crystal; symmetry; functional; Debye temperature (elastic) [K]
Ca3NbN3; Cmcm; GGA-PBEsol; 465.9
GdAu2Mg; Fm-3m; r²SCAN; 99.27
Ti2SiMoC4; C2/m; r²SCAN; 888.1
CrCo2B4; Immm; GGA-PBEsol; 888.9